First-principles data

When the decomposition step of surface-bound cyclic C(CC)CCHCHCHCH to cyclic C(CC)CCCHCHCH plus adsorbed H on Ru(10-15) is calculated with RPBE//rev-vdW-DF2, the intrinsic activation energy of the surface step, from the adsorbed reactant is 0.69 eV.
We ran optB88-vdW//rev-vdW-DF2 on Mo(OH)Cl4* → MoOCl4* + H* on Mo(111) (remark: the same calculation in rev-vdW-DF2 missed its lab check; only an estimate, as no saddle converged; a reactant or product has no intact minimum; further bonds break past the saddle) and found that its intrinsic activation energy of the surface step, from the adsorbed reactant is 1.34 eV.